First-principles data

## clean (100) facet of TiN, ordered monolayer of the phosphonic acid C12H11O3P (R-PO(OH)2 → RPO3H* + ½ H2, R = biphenyl-4-yl), 3.74 molecules per square nanometre, with 1 in the computational cell
optB88-vdW on rev-vdW-DF2 geometries results
remark: not checked against measurements; noisy by about 0.05 eV
WF of the uncoated surface: 3.20 eV

## bare W(110) surface, ordered monolayer of the carboxylic acid C12H24O2 (R-COOH → RCOO* + ½ H2, R = undecyl), 4.04 molecules per square nanometre, with 2 in the computational cell
optB88-vdW on rev-vdW-DF2 geometries results
remark: not checked against measurements; noisy by about 0.05 eV
WF of the uncoated surface: 5.07 eV

## bare Cu(111) surface, ordered monolayer of the phosphonic acid C11H26NO3P (R-PO(OH)2 → RPO3H* + ½ H2, R = 11-aminoundecyl), 4.55 molecules per square nanometre, with 1 in the computational cell
optB88-vdW on rev-vdW-DF2 geometries results
remark: not checked against measurements; noisy by about 0.05 eV
WF of the uncoated surface: 5.06 eV

## bare Mo(110) surface, ordered monolayer of the carboxylic acid C13H26O2 (R-COOH → RCOO* + ½ H2, R = dodecyl), 3.58 molecules per square nanometre, with 1 in the computational cell
rev-vdW-DF2 results
remark: not checked against measurements
WF of the uncoated surface: 4.86 eV

## bare Ru(0001) surface, ordered monolayer of the sulfonic acid C12H26O3S (R-SO3H → RSO3* + ½ H2, R = dodecyl), 3.97 molecules per square nanometre, with 1 in the computational cell
optB88-vdW on rev-vdW-DF2 geometries results
remark: not checked against measurements; noisy by about 0.05 eV
WF of the uncoated surface: 5.32 eV

## bare Au(111) surface, ordered monolayer of the thiol C11H24S (R-SH → RS* + ½ H2, R = undecyl), 5.49 molecules per square nanometre, with 2 in the computational cell
BEEF-vdW on rev-vdW-DF2 geometries results
remark: not checked against measurements; without the herringbone reconstruction
WF of the uncoated surface: 5.37 eV

## bare Co(0001), ordered monolayer of the sulfonic acid C12H26O3S (R-SO3H → RSO3* + ½ H2, R = dodecyl), 4.76 molecules per nm², 1 per cell
optB88-vdW on rev-vdW-DF2 geometries results
remark: not checked against measurements; noisy by about 0.05 eV
WF of the uncoated surface: 5.24 eV

## bare Ag(111), ordered monolayer of the thiol C12H10S (R-SH → RS* + ½ H2, R = biphenyl-4-yl), 4.63 molecules per nm², 2 per cell
BEEF-vdW on rev-vdW-DF2 geometries results
remark: not checked against measurements
WF of the uncoated surface: 4.63 eV

## bare Ir(111) surface, ordered monolayer of the thiol C18H38S (R-SH → RS* + ½ H2, R = octadecyl), 4.49 molecules per square nanometre, with 2 in the computational cell
BEEF-vdW on rev-vdW-DF2 geometries results
remark: not checked against measurements
WF of the uncoated surface: 5.72 eV

## bare Ta(110) surface, ordered monolayer of the phosphonic acid C4H11O3P (R-PO(OH)2 → RPO3H* + ½ H2, R = butyl), 5.21 molecules per square nanometre, with 2 in the computational cell
r2SCAN+rVV10 on rev-vdW-DF2 geometries results
remark: not checked against measurements
WF of the uncoated surface: 5.00 eV